## HfZrN2 [P4/mmm], (110) surface, 9.0-Å-thick slab
PET-OMat-S (machine-learned potential) results
surface energy: 1.13 J/m²

## Ti5Nb [P6/mmm], neutral Nb-on-Ti antisite defect (11-fold site), 36-atom simulation cell, Ti-rich chemical potentials
r²SCAN+SOC results
remark: doubtful: it includes the strain energy of another functional's geometry
formation energy: -0.05 eV

## BaSrTi2O6 [I4mm]
r²SCAN results
volume: 12.5 Å³ per atom

## SnPb3Se4 [Pm-3m], substitutional Cl impurity at the Se site (next to 6 Pb), with 25% chlorine
GGA-PBEsol results
lattice constant a: 6.082 Å
mean distance from the doped site to its 6 nearest neighbours: 3.041 Å
change in volume per atom: 0.713 %

## CdHgTe2 [Cm], neutral Cd vacancy defect (site 1 of 3), 36 atoms/cell
GGA-PBEsol results
mean outward shift of the defect site's first shell of neighbours: -0.304 Å
largest shift of a host atom: 0.343 Å

## HfGe2Si3N8 [C2], neutral Ge vacancy, 28-atom cell
r²SCAN results
mean outward shift of the defect site's first shell of neighbours: -0.289 Å
largest shift of a host atom: 1.188 Å

## Si2CGe [P3m1], (11-20) surface, 3.4-Å-thick slab
DFT-LDA results
electron affinity: 4.38 eV

## CuO [P42/mmc], (101) surface, 10.1 Å film
GGA-PBE results
remark: doubtful: it includes the strain energy of another functional's geometry
surface energy: 0.53 J/m²